{"compound": "LuNi₂Ge₂", "space_group": "I4/mmm", "system": "r2SCAN structure", "method": "PBEsol + Boltzmann transport with a constant relaxation time", "remark": "the same calculation in r2SCAN missed its lab check on Hall coefficients for a constant mean free path; the mean Hall coefficient's sign depends on the scattering that is assumed", "ordinary weak-field Hall coefficient at 295 K (negative if electron-like) (field along a) [×10⁻¹⁰ m³/C]": 1.67, "ordinary weak-field Hall coefficient at 295 K (negative if electron-like) (field along c) [×10⁻¹⁰ m³/C]": -1.12, "ordinary weak-field Hall coefficient at 295 K (negative if electron-like) (averaged over directions) [×10⁻¹⁰ m³/C]": 0.740}
{"compound": "TiIr", "space_group": "P4/mmm", "system": "r2SCAN structure", "method": "PBEsol + Boltzmann transport with a constant relaxation time", "remark": "the same calculation in r2SCAN missed its lab check on Hall coefficients for a constant mean free path; the lattice has imaginary phonons at 295 K in one or more functionals; the mean Hall coefficient's sign depends on the scattering that is assumed", "ordinary weak-field Hall coefficient at 295 K (negative if electron-like) (field along a) [×10⁻¹⁰ m³/C]": 0.713, "ordinary weak-field Hall coefficient at 295 K (negative if electron-like) (field along c) [×10⁻¹⁰ m³/C]": 0.940, "ordinary weak-field Hall coefficient at 295 K (negative if electron-like) (averaged over directions) [×10⁻¹⁰ m³/C]": 0.788}
{"compound": "Nb₃AsTe₃", "space_group": "P6₃/m", "system": "r2SCAN structure", "method": "r2SCAN + spin-orbit coupling + Boltzmann transport with a constant mean free path", "remark": "the same calculation in r2SCAN missed its lab check; so anisotropic that a polycrystal's value can lie far from the mean", "ordinary weak-field Hall coefficient at 295 K (negative if electron-like) (field along a) [×10⁻¹⁰ m³/C]": -21.4, "ordinary weak-field Hall coefficient at 295 K (negative if electron-like) (field along c) [×10⁻¹⁰ m³/C]": -25.8, "ordinary weak-field Hall coefficient at 295 K (negative if electron-like) (averaged over directions) [×10⁻¹⁰ m³/C]": -22.9}
{"compound": "purple plague (AuAl₂)", "system": "r2SCAN structure", "method": "HSE06 + Boltzmann transport with a constant relaxation time", "remark": "the same calculation in r2SCAN missed its lab check on Hall coefficients for a constant mean free path", "ordinary weak-field Hall coefficient at 295 K (negative if electron-like) [×10⁻¹⁰ m³/C]": 1.54}
{"compound": "SrIn4", "space_group": "I4/mmm", "system": "r2SCAN structure", "method": "PBEsol + Boltzmann transport with a constant mean free path", "remark": "the same calculation in r2SCAN missed its lab check; so anisotropic that a polycrystal's value can lie far from the mean", "ordinary weak-field Hall coefficient at 295 K (negative if electron-like) (field along a) [×10⁻¹⁰ m³/C]": -2.28, "ordinary weak-field Hall coefficient at 295 K (negative if electron-like) (field along c) [×10⁻¹⁰ m³/C]": 10.7, "ordinary weak-field Hall coefficient at 295 K (negative if electron-like) (averaged over directions) [×10⁻¹⁰ m³/C]": 2.03}
{"compound": "YRhIn", "space_group": "P-62m", "system": "r2SCAN structure", "method": "LAK + Boltzmann transport with a constant mean free path", "remark": "the same calculation in r2SCAN missed its lab check; so anisotropic that a polycrystal's value can lie far from the mean", "ordinary weak-field Hall coefficient at 295 K (negative if electron-like) (field along a) [×10⁻¹⁰ m³/C]": -1.71, "ordinary weak-field Hall coefficient at 295 K (negative if electron-like) (field along c) [×10⁻¹⁰ m³/C]": -1.34, "ordinary weak-field Hall coefficient at 295 K (negative if electron-like) (averaged over directions) [×10⁻¹⁰ m³/C]": -1.58}
{"compound": "B2 YMg", "system": "r2SCAN structure", "method": "r2SCAN + Boltzmann transport with a constant mean free path", "remark": "this method missed its lab check; the mean Hall coefficient's sign depends on the scattering that is assumed", "ordinary weak-field Hall coefficient at 295 K (negative if electron-like) [×10⁻¹⁰ m³/C]": 1.78}
{"compound": "LuOsB2", "space_group": "Pnma", "system": "r2SCAN structure, axes b < a < c", "method": "HSE06 + Boltzmann transport with a constant mean free path", "remark": "the same calculation in r2SCAN missed its lab check; a component's sign depends on the scattering that is assumed", "ordinary weak-field Hall coefficient at 295 K (negative if electron-like) (field along a) [×10⁻¹⁰ m³/C]": -21.5, "ordinary weak-field Hall coefficient at 295 K (negative if electron-like) (field along b) [×10⁻¹⁰ m³/C]": 16.2, "ordinary weak-field Hall coefficient at 295 K (negative if electron-like) (field along c) [×10⁻¹⁰ m³/C]": 7.76, "ordinary weak-field Hall coefficient at 295 K (negative if electron-like) (averaged over directions) [×10⁻¹⁰ m³/C]": 0.832}
{"compound": "Sc₄Ir₇Ge₆", "space_group": "Im-3m", "system": "r2SCAN structure", "method": "r2SCAN + spin-orbit coupling + Boltzmann transport with a constant relaxation time", "remark": "the same calculation in r2SCAN missed its lab check on Hall coefficients for a constant mean free path", "ordinary weak-field Hall coefficient at 295 K (negative if electron-like) [×10⁻¹⁰ m³/C]": -2.22}
{"compound": "SrAu₂In₂", "space_group": "Pnma", "system": "r2SCAN structure, axes b < a < c", "method": "LAK + Boltzmann transport with a constant mean free path", "remark": "the same calculation in r2SCAN missed its lab check", "ordinary weak-field Hall coefficient at 295 K (negative if electron-like) (field along a) [×10⁻¹⁰ m³/C]": 0.306, "ordinary weak-field Hall coefficient at 295 K (negative if electron-like) (field along b) [×10⁻¹⁰ m³/C]": 0.386, "ordinary weak-field Hall coefficient at 295 K (negative if electron-like) (field along c) [×10⁻¹⁰ m³/C]": 1.05, "ordinary weak-field Hall coefficient at 295 K (negative if electron-like) (averaged over directions) [×10⁻¹⁰ m³/C]": 0.582}
{"compound": "RbTe₂O₆", "space_group": "Fd-3m", "system": "r2SCAN structure", "method": "HSE06 + Boltzmann transport with a constant relaxation time", "remark": "the same calculation in r2SCAN missed its lab check on Hall coefficients for a constant mean free path; its Fermi surface is small, so slight doping could change this greatly; the mean Hall coefficient's sign depends on the scattering that is assumed", "ordinary weak-field Hall coefficient at 295 K (negative if electron-like) [×10⁻¹⁰ m³/C]": -12.3}
{"compound": "bcc lithium", "system": "r2SCAN structure", "method": "r2SCAN + Boltzmann transport with a constant relaxation time", "remark": "this method missed its lab check on Hall coefficients for a constant mean free path", "ordinary weak-field Hall coefficient at 295 K (negative if electron-like) [×10⁻¹⁰ m³/C]": -1.27}